Formula & Case & Theory & Remark & Result \\
\hline
amorphous ternary oxide containing gallium and zinc in a mole ratio of 1 to 5 & Zn atom (bonded to 4 O; 3.22 Å from the defect) at an O vacancy holding one H (charge +1; as H on metal; the missing O was bonded to 1 Ga and 2 Zn; nearest metals Zn at 1.7 Å, Zn at 1.9 Å, Ga at 2.4 Å, Zn at 2.8 Å and Zn at 2.8 Å) & LAK on r²SCAN geometries & such values missed their lab check; a learned potential made the glass & electric quadrupole interaction constant C_Q(⁶⁷Zn) -7.9 MHz \\
amorphous ternary oxide containing gallium and zinc in a mole ratio of 1 to 2 & Zn atom (bonded to 3 O; 3.89 Å from the defect) at interstitial H (charge +1; as a hydroxyl; nearest metals Zn at 2.3 Å, Zn at 2.4 Å, Ga at 2.6 Å, Zn at 2.7 Å and Zn at 3.1 Å) & DFT (r2SCAN) & such values missed their lab check; a learned potential made the glass; includes a lasting rearrangement of the glass & electric quadrupole interaction constant C_Q(⁶⁷Zn) 52.7 MHz; EFG asymmetry parameter η 0.51 \\
amorphous ternary oxide containing indium and zinc in a mole ratio of 1 to 2 & Zn atom (bonded to 4 O at 1.92 to 2.10 Å), sample 5, generated by quenching, no defect introduced & LAK on r²SCAN geometries & such values missed their lab check; a learned potential made the glass & electric quadrupole interaction constant C_Q(⁶⁷Zn) 15.6 MHz \\
amorphous ternary oxide containing indium and zinc in a mole ratio of 1 to 3 & Zn atom (bonded to 4 O; 2.95 Å from the defect) at an O vacancy holding two H (charge 0; as two H on metals; the missing O was bonded to 3 In and 1 Zn; nearest metals In at 1.7 Å, Zn at 2.3 Å, In at 2.4 Å, In at 2.7 Å and In at 3.6 Å) & HSE06 on r²SCAN geometries & such values missed their lab check; a learned potential made the glass; the sign means little, as η is near 1 & electric quadrupole interaction constant C_Q(⁶⁷Zn) -22.0 MHz \\
amorphous ternary oxide containing indium and zinc in a mole ratio of 1 to 5 & Zn atom (bonded to 4 O at 1.92 to 2.00 Å) (the 3rd highest in coupling of 3 such), sample 6, generated by quenching, no defect introduced & r²SCAN with semicore states & such values missed their lab check; a learned potential made the glass & electric quadrupole interaction constant C_Q(⁶⁷Zn) -16.3 MHz \\
non-crystalline In–Ga–Zn oxide with [In]:[Ga]:[Zn] = 1:3:6 & Zn atom (bonded to 4 O; 3.73 Å from the defect) at an O vacancy (charge 0; the missing O was bonded to 1 Ga and 2 Zn; nearest metals Zn at 1.3 Å, Ga at 1.6 Å, Ga at 2.8 Å, Zn at 2.9 Å and Zn at 3.4 Å) & DFT (r2SCAN) & such values missed their lab check; a learned potential made the glass & electric quadrupole interaction constant C_Q(⁶⁷Zn) 32.0 MHz; EFG asymmetry parameter η 0.16 \\
non-crystalline In–Ga–Zn oxide with [In]:[Ga]:[Zn] = 1:1:2 & Zn atom (bonded to 3 O; to 4 O without the defect; 2.51 Å from the defect) at an O vacancy holding one H (charge +1; as H on metal; the missing O was bonded to 1 Ga and 2 Zn; nearest metals Ga at 1.9 Å, Zn at 1.9 Å, Zn at 2.5 Å, Ga at 3.3 Å and Zn at 3.4 Å) & LAK on r²SCAN geometries & such values missed their lab check; a learned potential made the glass & electric quadrupole interaction constant C_Q(⁶⁷Zn) 51.8 MHz \\
non-crystalline In–Ga–Zn oxide with [In]:[Ga]:[Zn] = 2:1:3 & Zn atom (bonded to 4 O at 1.96 to 2.04 Å), sample 4, generated by quenching, no defect introduced & LAK on r²SCAN geometries & such values missed their lab check; a learned potential made the glass & electric quadrupole interaction constant C_Q(⁶⁷Zn) 17.0 MHz \\
amorphous In-Zn oxide (In:Zn = 1:1) & Zn atom (bonded to 4 O; 3.11 Å from the defect) at an O vacancy holding one H (charge -1; as H on metal; the missing O was bonded to 1 In and 2 Zn; nearest metals Zn at 1.7 Å, In at 1.9 Å, Zn at 2.0 Å, Zn at 3.1 Å and Zn at 3.4 Å) & HSE06 on r²SCAN geometries & such values missed their lab check; a learned potential made the glass; it may ionize in a larger cell; metals trap two of the electrons, and in HSE06 such forms are almost never as stable as charge +1 & electric quadrupole interaction constant C_Q(⁶⁷Zn) 20.2 MHz \\
non-crystalline In–Ga–Zn oxide with [In]:[Ga]:[Zn] = 4:1:1 & Zn atom (bonded to 4 O at 1.97 to 2.10 Å), sample 6, generated by quenching, no defect introduced & LAK on r²SCAN geometries & such values missed their lab check; a learned potential made the glass & electric quadrupole interaction constant C_Q(⁶⁷Zn) 20.5 MHz \\
amorphous ternary oxide containing gallium and zinc in a mole ratio of 1 to 1 & Zn atom (bonded to 4 O; 3.10 Å from the defect) at interstitial H (charge +1; as a hydroxyl; nearest metals Ga at 2.4 Å, Ga at 2.5 Å, Zn at 2.8 Å, Zn at 2.8 Å and Ga at 3.0 Å) & LAK on r²SCAN geometries & such values missed their lab check; a learned potential made the glass & electric quadrupole interaction constant C_Q(⁶⁷Zn) 5.8 MHz \\
amorphous ternary oxide containing indium and zinc in a mole ratio of 5 to 1 & Zn atom (bonded to 5 O at 2.01 to 2.27 Å), sample 3, generated by quenching, no defect introduced & r²SCAN with semicore states & such values missed their lab check; a learned potential made the glass & electric quadrupole interaction constant C_Q(⁶⁷Zn) 14.3 MHz \\